Crystal; Space group; System; Method; Result
orthorhombic Bi2Se3(001) slab; #62; t_film = 17.1 Å; DFT (PBE); electron affinity 4.30 eV
hexagonal GaTe; #194; 2D sheet, 2 layers thick; PBE+D3(BJ); cleavage energy 0.31 J/m²
LiAlO2; P41212; (001) surface, 14.1 Å film; DFT-LDA; electron affinity 2.78 eV
TiSi3C4; #160; neutral Cu interstitial defect, 32-atom simulation cell, with respect to the elemental phases; DFT (PBEsol); formation energy 2.73 eV